Within HSE06, a Cr dopant on an Al site in 2H-AlN (charge -2, spin 5/2, about C3v symmetry, nucleus: N with 4 Al at 1.88 to 1.90 Å, 3.22 Å from the atom with the most spin) is found to have a p-orbital spin population in the atom's PAW sphere of 0.008 electrons.
C on O's site next to Si on Zr's site in monoclinic ZrO2 (P21/c) (charge +1, spin 1/2, on the O site with 4 Zr at a mean 2.21 Å, about C1 symmetry, nucleus: O with 1 C at 1.43 Å and 3 Zr at 2.14 to 2.41 Å, 1.43 Å from the atom with the most spin) was studied in HSE06 (remark: this charge is never the stable one), where its p-orbital spin population in the atom's PAW sphere equals 0.081 electrons.
Within HSE06, Tc on Ti's site in rutile TiO2 (P42/mnm) (charge 0, spin 3/2, about D2h symmetry, nucleus: O with 2 Ti at 1.95 Å and 1 Tc at 2.00 Å, 2.0 Å from the atom with the most spin, mean of 2 alike) is found to have a p-orbital spin population in the atom's PAW sphere of 0.023 electrons.
A pair made of a B dopant on a Si site and H in an interstitial position in hafnon (HfSiO4) (charge -1, spin 1/2, about C1 symmetry, nucleus: O with 1 Si at 1.65 Å and 2 Hf at 2.08 to 2.26 Å, 2.79 Å from the atom with the most spin) was studied in HSE06 (remark: this charge is never the stable one), where its p-orbital spin population in the atom's PAW sphere equals 0.031 electrons.
A pair made of a La dopant on a Hf site and Cu in an interstitial position in monoclinic HfO2 (charge +1, spin 1/2, about C1 symmetry, nucleus: O with 1 Cu at 1.91 Å and 3 Hf at 2.13 to 2.20 Å, 1.91 Å from the atom with the most spin) was studied in HSE06, where its p-orbital spin population in the atom's PAW sphere equals 0.081 electrons.
A Fe dopant on a B site in c-BN (charge -1, spin 2, about D2d symmetry, nucleus: N with 3 B at 1.50 to 1.51 Å and 1 Fe at 1.84 Å, 1.84 Å from the atom with the most spin, mean of 4 alike) was studied in HSE06, where its p-orbital spin population in the atom's PAW sphere equals 0.042 electrons.
Within HSE06, C on Al's site next to a vacancy of Al in α-Al2O3 (R-3c) (charge 0, spin 1, about C1 symmetry, nucleus: O with 4 Al at 1.86 to 2.04 Å, 9.98 Å from the atom with the most spin) (remark: the ground state is unsure) is found to have a p-orbital spin population in the atom's PAW sphere of 0.111 electrons.
Within HSE06, Hf on Si's site next to interstitial Li in α-quartz SiO2 (P3221) (charge 0, spin 1/2, about C2 symmetry, nucleus: O with 2 Si at 1.61 Å, 3.43 Å from the atom with the most spin, mean of 2 alike) (remark: this charge is never the stable one) is found to have a p-orbital spin population in the atom's PAW sphere of 0.004 electrons.